Calculated properties

According to r2SCAN+rVV10 on rev-vdW-DF2 geometries, an ordered monolayer of the thiol C6HF5S (R-SH → RS* + ½ H2, R = pentafluorophenyl) on clean W(110) single-crystal surface (molecular coverage 3.54 nm⁻², 2 per periodic cell) (remark: not checked against measurements) has a surface work function prior to functionalisation of 5.01 eV. According to r2SCAN meta-GGA, a Zn atom (bonded to 4 O; 2.90 Å from the defect) at an O vacancy (charge +2; the missing O was bonded to 1 In and 3 Zn; nearest metals Zn at 1.9 Å, Zn at 2.3 Å, In at 2.3 Å, Zn at 2.6 Å and Zn at 2.9 Å) in a-In-Zn-O (cation ratio In:Zn = 1:2) (remark: not checked against measurements; a learned potential made the glass; without the cell's charged background, about 0.2 eV higher per unit of positive charge; with the core hole its sign may differ) has a ΔE_B(Zn 1s, initial state) with respect to the pristine-film Zn average of -0.03 eV and an initial-state chemical shift of the Zn 1s XPS binding energy from the same atom's defect-free value of 0.04 eV. According to transition-state theory with Eckart tunneling on ωB97M-V//ωB97X-D3(BJ), the reaction of MoO(CH3O)Cl3 with CH3OH to form MoO(CH3O)2Cl2 and HCl in the gas phase (remark: this method missed its lab check on rates) has a decadic logarithm of the reaction rate constant in cm³ per molecule per second at 100 °C in the high-pressure limit of -14.8, a decadic logarithm of the reaction rate constant in cm³ per molecule per second at 200 °C in the high-pressure limit of -14.7, a decadic logarithm of the reaction rate constant in cm³ per molecule per second at 300 °C in the high-pressure limit of -14.7 and a decadic logarithm of the reaction rate constant in cm³ per molecule per second at 400 °C in the high-pressure limit of -14.6. According to RPBE, the B interstitial (B_{i}) in Ni (nickel) (space group Fm-3m) (FM state, most stable position, B 6-fold coordinated to Ni) has a minimum B-Ni distance of 1.91 Å and a d(B–nearest ideal Ni site) of 1.78 Å. At the r2SCAN meta-GGA level, the recoil ejection of GeBr from the surface of initially clean asymmetric-dimer Ge(100)-p(2×2) with HBr added to a coverage of 0.8 × 10¹⁴ cm⁻² (T = 0 K, supercell area 1.28 nm², outward normal recoil of the whole GeBr species, with its Ge atom 2.23 Å deeper than the topmost atom and 3 Ge–Ge bonds to the surface) shows an average Ge–Ge bond distance to the substrate before the kick of 2.49 Å, a Ge-Br interatomic distance within the group, before the kick of 2.36 Å and a Σq_Bader of the group before the kick of -0.15 e. At the TASK on r2SCAN geometries level, InGaZnO4 (space group R3m) with 4% W substitution on the Zn sublattice (4.9×10²⁰ cm⁻³) (layered host with Ga and Zn in separate planes, neutral periodic dopants, undoped r2SCAN lattice kept, Wyckoff site symmetry 3m, no SOC) (remark: not checked against measurements) shows an E_F relative to the CB edge (undoped host, equal number of excess electrons, jellium countercharge) of 1.061 eV. At the rev-vdW-DF2 level, the band of the antisymmetric C-H stretch of CH3 bonded to Al (2 modes per cell) at the reacting site after the step O-H* + O-AlMe2* → (O)2AlMe* + CH4 (earlier: AlMe3 monomer binds at O-H and loses Me as CH4) on amorphous InGaZnO4 with 6.9 OH per nm² (1.2 nm² cell) (remark: such values missed their lab check in r2SCAN+rVV10; one small patch, and a learned potential made the glass; the product may have lower forms) shows an intensity-weighted average harmonic wavenumber of 3000 cm^-1. At the r2SCAN+rVV10 level, SiH2(NEt2)2 adsorbed on bare InP(110) (coverage 0.51 × 10¹⁴ cm⁻², molecular state) (remark: this method missed its lab check) shows an adsorption energy (negative if bound) of -1.23 eV.